DFT results

compound, symmetry, case, functional, remark, result
Cs3Ga13As10, R-3, -, r²SCAN+rVV10, -, net magnetic moment μ 0.00 μB/atom
BiMgSbO₆, "P321, #150", -, r²SCAN+rVV10, -, calculated density 7.10 g/cm³; decomposition energy (negative if stable) 26 meV atom⁻¹; atomisation energy per atom 4.42 eV/atom
Mn₃Si₂O(PO₄)₆, "P3̄1c, #163", -, r²SCAN+U, -, formation enthalpy -2.39 eV/atom
LiAl₅Te₈, "P4̄2m, #111", -, "derived from HSE06, and from the study of doping limits (r²SCAN, against HSE06's band edges)", -, energy span from the hole-doping limit to the electron-doping limit 1.04 eV
MgFe₅O₉, "P1̄, #2", -, r²SCAN+U, -, modulus of elasticity in shear 89 GPa; modulus of elasticity in tension 231 GPa
(0001) LiScTe₂ surface, "R3̄m, #166", another cut, DFT (r2SCAN), may be polar, γ_surf 0.73 J/m²
Ni₂Pd₃Be₃, "P4/mmm, #123", -, DFT (r2SCAN), -, bulk modulus B 189 GPa
strontium oxide, "Pm3̄m, #221", -, DD-r²SCANH with spin-orbit coupling, -, difference between the lowest direct and fundamental band gaps (E_dir − Eg) in DD-r2SCANH 0.03 eV